MACE-MPA-0 (machine-learned potential) run on La4Al3InO4 [I4mm] finished: frequency of the highest optical mode at Γ in the computed cell = 492.9 cm-1, mixing enthalpy with respect to P4/nmm LaInO and P4/nmm LaAlO = 0.398 meV atom⁻¹
HSE06 run on Ca2Ni2Zn [Immm] finished: average DOS within approximately ±0.2 eV of the Fermi level = 0.361 states/eV per atom
r2SCAN run on Cr2Co3Ni3S8 [F222] (remark: doubtful) finished: formation energy = -0.57 eV atom⁻¹
LDA run on Sn4GeSi9 [Cm] finished: average DOS within approximately ±0.4 eV of the Fermi level = 0.181 states/eV per atom
SevenNet-0 (machine-learned potential) run on Mn3FeB4 [Pm], Pt substituting for Fe, 1 in 4 finished: substitution energy E_sub = 0.89 eV
r2SCAN run on Zr3Pt4Si4 [Immm] finished: formation energy = -1.10 eV atom⁻¹
MS0 run on NaICl2 [P63/mmc] finished: CBM effective mass = 0.64 m_e
r2SCAN run on CaPd2GeSi [I4mm], (100) surface, 8.4 Å film finished: work function = 4.10 eV
r2SCAN run on BaPtAl2 [R3m], (11-20) surface, 4.4-Å-thick slab finished: specific surface energy = 0.92 J/m2
BEEF-vdW run on MgLa2HfO6 [R-3], (11-20) surface, 8.6-Å-thick slab finished: EA = 2.57 eV
r2SCAN run on Ti3NiS6 [R-3], (11-20) surface, 11.5 Å film finished: ⟨dNN⟩ = 2.329 Å, z_max − z_min of the slab's atomic positions = 11.26 Å, shortest interatomic distance = 2.285 Å
r2SCAN run on Li4Tl2Al2SeS7 [P1] (remark: doubtful: it includes the strain energy of another functional's geometry) finished: formation energy = -1.12 eV atom⁻¹
r²SCAN+D4 run on In5Ga3Te2Se6 [P1], chlorine at the selenium position (Cl_Se) (site 3 of 6), 1 out of 12 finished: substitution energy E_sub = 0.72 eV
r2SCAN run on TaMo3Se6Te2 [P1], neutral Se vacancy (site 5 of 6), 24-atom cell, from the pure elements (remark: doubtful: it includes the strain energy of another functional's geometry) finished: E_form = 2.63 eV
SOGGA run on Ca4Mg [Cc], neutral nitrogen interstitial (N_i), calcium-rich, 30 atoms/cell (remark: doubtful: it includes the strain energy of another functional's geometry) finished: E_form = -2.00 eV
r2SCAN run on Cs2Ni3S4 [P63/mmc], lithium at the nickel position (Li_Ni), 1 out of 12 finished: lattice parameter along the a axis = 5.856 Å, lattice constant c = 15.27 Å, average distance from the dopant site to its 4 nearest neighbors = 2.408 Å, volumetric strain based on volume per atom = 0.688 %
r2SCAN run on ordered Hf0.5Ti2.5N2 [P-1], neutral titanium vacancy (V_Ti) (site 2 of 3), 30-site supercell finished: average DOS within approximately ±0.4 eV of the Fermi level = 0.525 states/eV per atom
HSE06+D3 run on ordered P2Se0.5S2.5 [P1] finished: mean nearest-neighbour (NN) distance of selenium for a coordination number of 2 = 2.273 Å
vdW-DF2 run on MgAu2Ga [P63/mmc], indium at the gallium position (In_Ga), 1 out of 8 finished: average DOS within approximately ±0.4 eV of the Fermi level = 0.228 states/eV per atom
SCAN+rVV10 run on Ni5AlSe2, neutral selenium-on-nickel antisite (Se_Ni) (10-fold site) in a sheet, 32-site supercell, all Δμ = 0 relative to the elemental phases (remark: doubtful: it includes the strain energy of another functional's geometry) finished: E_form = 1.79 eV
PBEsol run on YPdZn [P31m], scandium at the yttrium position (Sc_Y), 1 out of 9 finished: substitution energy E_sub = 0.22 eV
r²SCAN+SOC run on GaAl2PSb2 [Cm], silicon at the phosphorus position (Si_P), 1 out of 6 (remark: doubtful: it includes the strain energy of another functional's geometry) finished: substitution energy E_sub = 1.91 eV
SevenNet-0 (machine-learned potential) run on hexagonal cadmium telluride, silicon at the tellurium position (Si_Te), 1 out of 18 finished: substitution energy E_sub = 2.32 eV
AM05 run on TaWCo4 [P-3m1] (remark: doubtful: it includes the strain energy of another functional's geometry) finished: formation energy = -0.18 eV atom⁻¹